DFT results

| Crystal | Case | Functional | Remark | Quadrupole coupling C_Q of ¹¹⁵In [MHz] | Field-gradient asymmetry η |
|---|---|---|---|---|---|
| a-InGaZnO4 model prepared by cooling at 3 K/ps | In atom (bonded to 4 O and 1 H; to 5 O without the defect; 1.96 Å from the defect) at an O vacancy holding two H (charge +2; as one H on metal and a hydroxyl; the missing O was bonded to 1 In, 1 Ga and 1 Zn; nearest metals In at 2.0 Å, Ga at 2.0 Å, Zn at 2.5 Å, Zn at 2.9 Å and Ga at 2.9 Å) | r2SCAN | such values missed their lab check, which had only other elements; a learned potential made the glass | -215 | 0.50 |